DFT results

formula, symmetry, system, functional, remark, result
step in which adsorbed CH2CHC(O)CCHC and adsorbed O react to give adsorbed CHCHC(O)CCHC and adsorbed OH on Mo(110), -, -, rev-vdW-DF2, this method missed its lab check, E_act vs. separately adsorbed reactants 1.41 eV
Rh (rhodium metal), Fm-3m, "solute Ni on the (111) surface, unreconstructed vicinal (332) surface, close-packed B-type steps (triangular microfacet), terrace width 12.3 Å, one Ni per 8.0 Å of step length, relative to Ni substituting for a surface Rh atom at the terrace center", LDA on rescaled PBEsol geometries, not checked against measurements, "site energy of the solute embedded in the step edge in place of one rhodium atom -0.18 eV; relative energy of the solute on a first-layer Rh lattice site at the base of the step 0.17 eV; site energy of the solute adsorbed at the step, with a bulk reservoir for the extra rhodium atom 0.22 eV; site energy as a terrace adatom (extra Rh atom referenced to the bulk) 1.12 eV"
quartz-type germania, -, W at an interstitial site, HSE06 hybrid DFT, this charge state isn't settled, minimum W–O interatomic distance in charge state +4 1.70 Å; minimum W–O interatomic distance in charge state +3 1.79 Å; minimum W–O interatomic distance in charge state +2 1.75 Å
the reaction Mo(NH2)(HI)* → Mo(NH2)* + HI* on Mo/N-terminated β-Mo2N(001), -, -, rev-vdW-DF2, this method missed its lab check, activation barrier relative to the adsorbed reactant 0.35 eV
gas-phase reaction AsH2Cl → AsH + HCl, -, -, ωB97M(2)//PBE0-D3(BJ), not checked against measurements, ΔrH(298 K) 169.2 kJ mol⁻¹
"vacancy-compensated Ca-doped Pca2₁ HfO2, Ca on 3.12% of cation sites and vacancies on 1.56% of O sites", -, "(001)-oriented film at -1% epitaxial strain, biaxial, one Hf31CaO63 special quasirandom structure, uniform switching through the Pbcm phase, oxygen ions passing through the cation planes", DFT-LDA, the same calculation in r2SCAN+rVV10 missed its lab check; real films switch at far lower fields, "intrinsic coercive field for forward switching, from the steepest slope of the energy path 22.9 MV/cm; Ec,int from the path's maximum slope, backward direction 21.5 MV/cm"
amorphous InGaZnO4 with a low mass density of 5.53 g cm⁻³, -, "In atom (neighbours O at 2.03, 2.08, 2.18 and 2.23 Å; H at 1.94 Å; nearest metal In at 3.06 Å; 1.94 Å from the defect) at an O vacancy holding one H (charge +1; as H on metal; the missing O was bonded to 4 In; nearest metals In at 2.2 Å, In at 2.3 Å, In at 2.5 Å, In at 2.5 Å and Ga at 3.5 Å)", LAK ΔSCF on r²SCAN geometries, "not checked against measurements; a learned potential made the glass; without the cell's charged background, about 0.2 eV higher per unit of positive charge", "In 3d chemical shift in binding energy, referenced to the average of all In sites in the defect-free film 0.47 eV"
"loss of H from cyclo[C(CH(CH3)2)CH2CH2CH(CH3)CHCH]* to the surface, giving cyclo[C(CH(CH3)2)CH2CH2C(CH3)CHCH]* + H*, on Ru(10-11)", -, -, rev-vdW-DF2, not checked against measurements, "surface reaction energy ΔE, each adsorbate in its own cell -0.56 eV"
gas-phase protolysis Cu(acac)2 + HCOOH → Cu(HCOO)(acac) + Hacac, -, "Hacac: acetylacetone (enol), acac: acetylacetonate", ωB97M-V//ωB97X-D3(BJ), this method missed its lab check on activation energies; the saddle lies below the separated products, activation enthalpy at 298 K relative to the separated reactants on the doublet surface -4.6 kJ mol⁻¹
"amorphous mixed oxide of indium, gallium and zinc in the atomic proportions 1:1:4", -, "In atom (neighbours O at 2.08, 2.13, 2.13, 2.20 and 2.21 Å; nearest metal Zn at 3.03 Å; 3.76 Å from the defect) at interstitial H (charge 0; as H on metal; nearest metals Zn at 1.7 Å, Zn at 1.7 Å, Zn at 3.3 Å, Ga at 3.4 Å and In at 3.5 Å)", HSE06 on r²SCAN geometries, a learned potential made the glass; the structure isn't a minimum in HSE06; this form is never the stable one in HSE06, spin-up minus spin-down s-electron count in the atomic PAW sphere -0.002 electrons; p contribution to the atom's net spin in its projector augmented-wave (PAW) sphere -0.003 electrons; d-projected spin population within the atomic PAW sphere 0.001 electrons
an isolated pair of neutral Ge and Nb atoms, -, "lowest electronic state found, relative to the separate atoms", scalar-relativistic r²SCAN, not checked against measurements, E_int at R = 0.7 Å 614.8 eV; E_int at R = 0.8 Å 368.9 eV; E_int at R = 0.9 Å 232.3 eV; E_int at R = 1 Å 149.7 eV; E_int at R = 1.1 Å 97.18 eV; E_int at R = 1.2 Å 62.59 eV
"SiH3(NiPr2) adsorption complex on OH-covered amorphous SiO2, with 4.1 OH groups/nm²", -, "coverage 0.69 per nm², reacted: split into SiC6H16N (on O) and H (on Si), 1 Si-H bond opened", HSE06-D3//r²SCAN+rVV10, "the same calculation in r2SCAN+rVV10 missed its lab check; one small patch, and a learned potential made the glass; the surface is metastable, as it has a lower form; other products may be lower", reactive adsorption energy relative to the gas-phase molecule (negative = exothermic) -1.76 eV
NO adsorbed on Mo/Si-terminated tetragonal MoSi2(110), -, -, r²SCAN+rVV10//rev-vdW-DF2, "the same calculation in rev-vdW-DF2 missed its lab check; some starts fell apart, so it may be short-lived", "ΔE_ads (negative for stable adsorption) -3.27 eV; formation energy referenced to gas-phase NH3, H2O and H2 1.19 eV"
gas-phase dissociation Si(nPr)(OMe)⁺ → Si(OMe) + nPr⁺ (rearranged), -, -, ωB97M-V//ωB97X-D3(BJ), not checked against measurements, energy of dissociation at 0 K 2.47 eV
MoOBr2* on Si-terminated Mo5Si3(110), -, -, rev-vdW-DF2, -, nearest surface Si distance from adsorbate Mo 2.44 Å; shortest Mo-Mo bond length at the adsorbate/surface interface 2.83 Å; nearest surface Mo distance from adsorbate Br 2.64 Å; nearest surface Si distance from adsorbate O 1.68 Å; longest molybdenum-bromine bond length in the adsorbate 2.83 Å; d_Mo–O of the adsorbed species 1.97 Å
a shorted capacitor of wurtzite AlN (0001) between Pt(111) electrodes, -, "6 cation planes thick, fcc Pt strained to fit the film, abrupt single-domain model", r²SCAN+rVV10, not checked against measurements, principal strain ε_min of the electrode constrained to the film lattice (negative if compressive) -3.5 %; major principal strain imposed on the electrode to fit the film (positive in tension) -3.5 %
gas-phase dissociative electron attachment e⁻ + SiH3(OMe) → SiH2(OMe) + H⁻, -, -, ωB97M-V//ωB97X-D3(BJ), not checked against measurements, thermochemical onset at 0 K 3.18 eV
CH3C(C)CH2* on Al-terminated RuAl(100), -, -, rev-vdW-DF2, -, nearest surface Al distance from adsorbate C 1.93 Å; nearest surface Ru distance from adsorbate C 2.27 Å; longest carbon-carbon bond length in the adsorbate 1.51 Å; longest carbon-hydrogen bond length in the adsorbate 1.11 Å
gaseous hexacarbonylchromium (Cr(CO)6), -, "C atom (bonded to O and Cr; one of 6 alike), one molecule in free space", r²SCAN on r²SCAN+rVV10 geometries, -, "net Bader charge of the carbon atom in the ground state 0.94 e; QTAIM charge of C in the presence of the core hole, including the hole's charge 0.39 e"
bare (111) face of copper, -, "reaction HfCp(NMe2)3 → C11H22HfN3* + H* (by C-H scission; HfCp(NMe2)3 = (cyclopentadienyl)tris(dimethylamido)hafnium) at a full inhibitor layer of diethyl sulfide (bound by Et2S → C4H9S* + ½ H2; 2.7 per nm²), cell footprint 1.48 nm²", optB88-vdW//r²SCAN+rVV10, "not checked against measurements; a product has no bond to the surface, and might desorb", adsorbed-product state energy with respect to the isolated reactants 0.33 eV
amorphous In2O3, -, "In atom (bonded to 5 O; 3.61 Å from the defect) at an O vacancy (charge 0; the missing O was bonded to 3 In; nearest metals In at 1.5 Å, In at 2.0 Å, In at 2.3 Å, In at 3.4 Å and In at 3.6 Å)", LAK on r²SCAN geometries, "such values missed their lab check, which had only other elements; a learned potential made the glass; it may ionize in a larger cell", C_Q(¹¹⁵In) -223 MHz
w-aluminum nitride, -, "C-on-Al substitution, charge -1, Cs symmetry, atom: the defect's C, with 3 N and 2 Al as neighbours", PBEsol at r²SCAN's lattice, -, "ωE (stiffest axis, all other atoms clamped) 674 cm⁻¹"
elementary step CH3N(CH3)CHCH2* → CH3N(CH3)CCH2* + H* at the Al/Ni-terminated (110) surface of NiAl, -, -, RPBE//rev-vdW-DF2, not checked against measurements, "surface reaction energy ΔE, each adsorbate in its own cell 0.25 eV"
the gas-phase dissociative electron attachment e⁻ + RhO(OH)2 → Rh(OH)2 + O⁻, -, -, B2GP-PLYP-D3(BJ)//ωB97X-D3(BJ), not checked against measurements, thermochemical onset at 0 K 2.82 eV
"amorphous mixed oxide of indium, gallium and zinc in the atomic proportions 5:1:6", -, "In atom (bonded to 7 O; 3.95 Å from the defect) at an O vacancy holding one H (charge -1; as H on metal; the missing O was bonded to 3 In; nearest metals In at 1.9 Å, In at 2.2 Å, In at 2.4 Å, In at 2.5 Å and Ga at 3.6 Å)", r2SCAN meta-GGA, "not checked against measurements; a learned potential made the glass; it may ionize in a larger cell; metals trap two of the electrons, and in HSE06 such forms are almost never as stable as charge +1; includes a lasting rearrangement of the glass; without the cell's charged background, about 0.2 eV higher per unit of positive charge; with the core hole its sign may differ", "initial-state contribution to the In 1s binding energy shift from the average over In atoms in the defect-free film 0.24 eV; In 1s binding energy shift in the initial-state approximation, relative to the same atom without the defect 0.04 eV"
amorphous WO3 with 4.1 OH per nm² (a model of tungsten's native oxide), -, "reaction MoCl5 → MoCl4* + Cl* at a full inhibitor layer of bis(dimethylamino)dimethylsilane (bound by SiMe2(NMe2)2 + 2 H* → SiC4H13N* + C2H7N; 2.0 per nm²), less one molecule per cell,, 1.46 nm² cell, gas at 10 Pa", transition-state theory on r²SCAN+rVV10, "not checked against measurements; an unconfirmed saddle; one patch of a glass that a learned potential made; the product can fall back, so it assumes a further step that takes 1 s; with estimated vibrations", "base-10 logarithm of the per-site net rate in s⁻¹ at 250 °C, assuming no competing reactions -5.0; base-10 logarithm of the per-site net rate in s⁻¹ at 400 °C, assuming no competing reactions -4.1; base-10 logarithm of the per-site net rate in s⁻¹ at 550 °C, assuming no competing reactions -5.6"
the first intermediate in the aqueous cleavage of the Zr-O bond of Zr(OH)3-OZr(OH)3 (a cluster model of ZrO2) by HO2⁻ (keeping its O-O bond), -, "3 further explicit waters, etchant at 1 mol/L, a path on which the metal first binds the new group; at this point: with the bond whole and a new group other than water on the metal", B3LYP-D4/C-PCM, -, Zr-O bond distance (bond to the leaving group) 2.062 Å
gas-phase reaction MoOF4 + SiH3OH → MoO(OSiH3)F3 + HF, -, "second reactant: a molecular model of a lone silanol, in its smallest model; surface modeled: silica", PBE0-D3(BJ)//ωB97X-D3(BJ), not checked against measurements, "ΔH‡ (298 K, singlet path, vs. separated reactants) 12.0 kJ mol⁻¹"
germanium-I, -, "O–F defect pair (O_i–F_i), using measured cell parameters, net charge +1", r2SCAN meta-GGA, -, "Ge Bader charge (one atom, 1.3 Å from the defect center) 0.95 e; Ge Bader charge (one atom, 2.2 Å from the defect center) 0.40 e; q_Bader(Ge) at 3.1 Å from the defect centre (mean of 2 atoms, lower-valued of 2 distinct sets there) -0.02 e; Bader charge on a single Ge atom at 3.1 Å from the defect centre, the higher of 2 distinct values there 0.52 e; average partial charge from Bader analysis of 2 germanium atoms 3.4 Å away from the defect center 0.01 e; Ge Bader charge (one atom, 3.7 Å from the defect center) 0.05 e"
ordered Hf0.5Zr0.5O2, P21, "Cu-on-Hf substitution, ordered compound, μi set to the pure elements", HSE06 hybrid DFT, a hybrid suits this metal reservoir poorly; not checked against measurements, formation energy at the VBM for charge state -3 18.81 eV
unsupported 5-cation-layer HfO2 (111) slab cleaved from the monoclinic P21/c phase, -, "F substituted for O at 2 F per O, 4 O replaced per 49 Å² on each face", r²SCAN+rVV10, not checked against measurements, mean F–cation distance for F atoms bonded to 1 cation at the surface 1.89 Å; Bader charge averaged over surface F atoms with 1 cation–F bond -0.66 e; average metal–fluorine bond distance for surface F bonded to 2 cations 2.14 Å; Bader partial charge averaged over surface fluorine atoms bridging 2 cations -0.74 e; average metal–fluorine bond distance for surface F bonded to 3 cations 2.23 Å; Bader partial charge averaged over surface fluorine atoms bridging 3 cations -0.76 e
monolayer of MoS2, -, "one impact of a neutral 25 eV Ar atom, incident along the normal, on a line that passes 0.98 Å from S at the top and 1.12 Å from Mo 1.6 Å below the top, slab at 0 K, at the moment of the greatest force on the projectile", r²SCAN+rVV10 on r²SCAN geometries, "not checked against measurements; one trajectory, not a mean", potential energy relative to the slab at rest and the projectile at infinity 10.77 eV